First-principles data

Formula & Space group & System & Method & Remark & Result \\
\hline
bare AlN(10-10) & - & O atom (in OH; bonded to H, and to Al of the surface) of reacted H2O (split into OH (on Al) and H (on N)), coverage 1.08 per nm² & HSE06 ΔSCF on r2SCAN+rVV10 geometries & not checked against measurements; other products may be lower & core-level O 1s binding-energy shift (relative to O bonded to 2 H in gaseous H2O) -4.36 eV \\
nitrided SiO2 on the polar faces of 4H-SiC & - & O atom (bonded to 2 Si at 1.63 to 1.64 Å with an angle of 115°; 5.7 Å into the amorphous SiO2 from the interface at the C face (000-1) of 4H-SiC) in a stack & r2SCAN ΔSCF on HSE06 geometries & atoms' shifts narrowly missed their lab check; one small model of the interface & core-level O 1s binding-energy shift (relative to the mean line inside the amorphous SiO2) -0.05 eV \\
zircon-type hafnium silicate & - & Ge-on-Hf substitution, charge -2, atom: O with 1 Si at 1.60 Å and 1 Hf at 2.12 Å, 2.2 Å from the defect & PBEsol ΔSCF on r2SCAN geometries & such values missed their lab check & core-level O 1s binding-energy shift (relative to the perfect crystal) -1.29 eV \\
quartz (silica) & P3$_2$21 & Ge–H complex (Ge$_\text{Si}$–H$_\text{i}$), charge -1, atom: O with 1 H at 0.98 Å and 1 Si at 1.59 Å, 1.0 Å from the defect & HSE06 ΔSCF on r2SCAN geometries & such values missed their lab check & core-level O 1s binding-energy shift (relative to the perfect crystal) -1.72 eV \\
In$_2$O$_3$ with an amorphous structure & - & hydroxyl's O at an O vacancy holding two H (charge +2) & LAK ΔSCF on r2SCAN geometries & a learned potential made the glass; without the cell's charged background, about 0.2 eV higher per unit of positive charge & core-level O 1s binding-energy shift (relative to its element's mean in the defect-free film, mean over 4 sites) 2.29 eV; core-level O 1s binding-energy shift (relative to its element's mean in the defect-free film, lowest of 4 sites) 1.93 eV; core-level O 1s binding-energy shift (relative to its element's mean in the defect-free film, highest of 4 sites) 2.79 eV \\
sinoite (disilicon dinitride oxide) & - & Sb-on-Si substitution, charge -1, atom: O with 1 Si at 1.63 Å and 1 Sb at 2.07 Å, 2.1 Å from the defect & HSE06 ΔSCF on r2SCAN geometries & such values missed their lab check & core-level O 1s binding-energy shift (relative to the perfect crystal) -2.81 eV \\
Mo(110) (clean surface) & - & O atom (bonded to C, and to 2 Mo of the surface) of intact adsorbed MeCHO, coverage 0.89 per nm² & PBEsol ΔSCF on r2SCAN+rVV10 geometries & not checked against measurements & core-level O 1s binding-energy shift (relative to O bonded to C in gaseous MeCHO, after adding the adsorbate-free surface's work function) -2.39 eV \\
InGaZnO$_4$ in a low-density amorphous state at 5.24 g/cm³ & - & O atom (neighbours Ga at 1.81 Å (which has 4 O), Zn at 1.93 Å (5 O), In at 2.20 Å (4 O); 2.78 Å from the defect) at interstitial H (charge -1; as H on metal; nearest metals In at 1.8 Å, In at 2.8 Å, Ga at 3.0 Å, Zn at 3.2 Å and In at 3.3 Å) & HSE06 ΔSCF on r2SCAN geometries & not checked against measurements; a learned potential made the glass; usually not the lowest form at this charge; includes a lasting rearrangement of the glass; without the cell's charged background, about 0.2 eV higher per unit of positive charge & core-level O 1s binding-energy shift (relative to its element's mean in the defect-free film) -0.51 eV \\
β-gallium oxide & C2/m & Ti-on-Ga substitution, charge +1, on the Ga site with 6 O at 1.94 to 2.08 Å, atom: O with 2 Ga at 1.87 to 2.03 Å and 1 Ti at 1.88 Å, 1.9 Å from the defect & r2SCAN ΔSCF & such values missed their lab check & core-level O 1s binding-energy shift (relative to the same site in the perfect crystal) 0.69 eV; core-level O 1s binding-energy shift (relative to the mean over O's sites in the perfect crystal) 0.47 eV; initial-state part of the O 1s shift (relative to the same site in the perfect crystal) 0.98 eV; final-state (screening) part of the O 1s shift (relative to the same site in the perfect crystal) -0.29 eV \\
cuprous oxide & Pn$\bar{3}$m & Cu vacancy defect, charge -1, atom: O with 3 Cu at 1.81 to 1.82 Å, 1.6 Å from the defect & PBEsol ΔSCF on r2SCAN geometries & such values missed their lab check & core-level O 1s binding-energy shift (relative to the perfect crystal) -1.76 eV \\
SiO$_2$/strained-Si$_{0.75}$Ge$_{0.25}$(110) (in-plane lattice constant of Si) & - & O atom (bonded to 2 Si at 1.63 to 1.67 Å with an angle of 127°; 3.2 Å from the defect's centre; 0.9 Å into the amorphous SiO2 from the interface) at a Si dangling bond (backed by two Si and one Ge) (charge 0; spin moment 1 μB; 0.9 Å into the Si0.75Ge0.25 from the interface) in a stack & HSE06 ΔSCF & atoms' shifts narrowly missed their lab check; one small model of the interface; the mean of any spin-split line & core-level O 1s binding-energy shift (relative to the mean line inside the amorphous SiO2 without the defect) -1.03 eV \\
amorphous multicomponent oxide with In, Ga and Zn cations in a mole ratio of 2:2:1 & - & O atom (neighbours Ga at 1.88 Å (which has 4 O), In at 2.09 Å (5 O), In at 2.18 Å (6 O)), defect-free, quenched sample 1 & HSE06 ΔSCF on r2SCAN geometries & not checked against measurements; a learned potential made the glass & core-level O 1s binding-energy shift (relative to its element's mean in the defect-free film) 0.22 eV \\
Ru(0001)-p(2×2)-O (θ = 1/4, hcp sites) & - & O atom (in CO; bonded to C) of reacted COS (split into CO (on Ru) and S (on Ru)), coverage 0.99 per nm² & r2SCAN ΔSCF on r2SCAN+rVV10 geometries & not checked against measurements; other products may be lower & core-level O 1s binding-energy shift (relative to O bonded to C in gaseous COS, after adding the adsorbate-free surface's work function) -3.37 eV; initial-state part of the O 1s shift (relative to O bonded to C in gaseous COS, after adding the adsorbate-free surface's work function) -0.07 eV; final-state (screening) part of the O 1s shift (relative to O bonded to C in gaseous COS, after adding the adsorbate-free surface's work function) -3.30 eV \\
TiN(111)/Hf$_{0.5}$Zr$_{0.5}$O$_2$ (orthorhombic)/TiN(111) + 5.6 O/nm² & - & O atom (bonded to 2 Zr at 2.03 to 2.09 Å and 1 Hf at 2.05 Å; 3.8 Å into the orthorhombic Hf0.5Zr0.5O2 from the electrode's outer plane that the polarization points away from) in a stack & LAK ΔSCF on r2SCAN geometries & atoms' shifts narrowly missed their lab check; one small model of the interface; the oxide has a head-to-head domain wall; the shift's zero is unsure by a few tenths of an eV & core-level O 1s binding-energy shift (relative to the mean line 3 to 5.5 Å from the metal in the orthorhombic Hf0.5Zr0.5O2) -0.50 eV \\
amorphous In-Ga-Zn oxide (In:Ga:Zn = 5:1:6) & - & O atom (neighbours Ga at 1.86 Å (which has 4 O), Zn at 1.96 Å (4 O), In at 2.15 Å (5 O), Zn at 2.29 Å (4 O); 2.83 Å from the defect) at an O vacancy (charge +2; the missing O was bonded to 1 In, 1 Ga and 2 Zn; nearest metals In at 2.2 Å, Zn at 2.6 Å, Zn at 2.8 Å, Ga at 2.9 Å and Zn at 3.0 Å) & r2SCAN ΔSCF & not checked against measurements; a learned potential made the glass; the structure isn't a minimum in HSE06; without the cell's charged background, about 0.2 eV higher per unit of positive charge & core-level O 1s binding-energy shift (relative to its element's mean in the defect-free film) 0.73 eV \\
non-crystalline Ga-Zn oxide of metal composition Ga:Zn = 1:1 & - & O atom (neighbours Ga at 1.84 Å (which has 4 O), Zn at 1.98 Å (4 O), Zn at 2.04 Å (4 O), Zn at 2.21 Å (4 O)), defect-free, quenched sample 1 & HSE06 ΔSCF on r2SCAN geometries & not checked against measurements; a learned potential made the glass & core-level O 1s binding-energy shift (relative to its element's mean in the defect-free film) 0.09 eV \\